First-principles data

crystal & space group & functional & self-consistent r2SCAN magnetocrystalline anisotropy constant K [MJ/m³] & magnetocrystalline anisotropy energy (MAE) per magnetic atom from self-consistent r²SCAN calculations [meV] \\
\hline
FeCoIrPt & P4/mmm & r²SCAN with spin-orbit coupling, self-consistent & 2.09 & 0.348 \\
WFe$_{3}$P$_{2}$ & Pmn2$_{1}$ & r²SCAN with spin-orbit coupling, self-consistent & 3.45 & 0.748 \\
WFe$_{2}$ & P6$_{3}$/mmc & r²SCAN with spin-orbit coupling, self-consistent & -4.54 & -0.548 \\
FeNi$_{3}$ & P6$_{3}$/mmc & r²SCAN with spin-orbit coupling, self-consistent & 0.49 & 0.033 \\
ThMnCoSn2 & P4/nmm, No. 129 & r²SCAN with spin-orbit coupling, self-consistent & 0.74 & 0.485 \\
ThFe4Ni8 & I4/mmm & r²SCAN with spin-orbit coupling, self-consistent & 0.77 & 0.065 \\
Mn$_{3}$Os$_{3}$Ga$_{2}$ & P$\bar{4}$m2 & r²SCAN with spin-orbit coupling, self-consistent & 1.50 & 0.338 \\
Fe$_{5}$B$_{2}$P & I4/mcm & r²SCAN with spin-orbit coupling, self-consistent & 0.17 & 0.016 \\
WFe3Pd4 & I4/mmm & r²SCAN with spin-orbit coupling, self-consistent & -1.09 & -0.254 \\
tetragonal CoSe & - & r²SCAN with spin-orbit coupling, self-consistent & 1.12 & 0.259 \\
Fe2Pd2Pt & I4/mmm & r²SCAN with spin-orbit coupling, self-consistent & 3.44 & 0.755 \\
Y2Fe2CoIr & C2/m & r²SCAN with spin-orbit coupling, self-consistent & 3.05 & 0.639 \\